{"formula": "Fe3(AsO4)2(O2)4", "sg": "P-1", "xc": "r2SCAN+U", "O 2p electron count per atom (filled states)": 4.5, "occupied O 2p band center relative to the valence band maximum [eV]": -4.13}
{"formula": "BaAg2AsS4", "sg": "I222", "xc": "r2SCAN+rVV10", "As 4p electron count per atom (filled states)": 2.6, "S 3p electron count per atom (filled states)": 4.8, "occupied S 3p band center relative to the valence band maximum [eV]": -3.69}
{"formula": "K3CeSb2Te6", "sg": "C2/m", "xc": "r2SCAN+rVV10", "K 3p electron count per atom (filled states)": 6.0, "occupied K 3p band center relative to the valence band maximum [eV]": -14.49, "Ce 5d electron count per atom (filled states)": 1.8, "Ce 4f electron count per atom (filled states)": 1.2, "occupied Ce 4f band center relative to the valence band maximum [eV]": -0.14, "Sb 5s electron count per atom (filled states)": 2.0}
{"formula": "Ba2NiGa", "sg": "R3m", "xc": "r2SCAN+rVV10", "Ba 5p electron count per atom (filled states)": 6.0, "barycentre of the filled part of the Ba 5p band referenced to the Fermi energy [eV]": -14.05, "Ni 3d electron count per atom (filled states)": 9.0, "barycentre of the filled part of the Ni 3d band referenced to the Fermi energy [eV]": -1.55, "Ga 4s electron count per atom (filled states)": 1.6, "barycentre of the filled part of the Ga 4s band referenced to the Fermi energy [eV]": -6.12}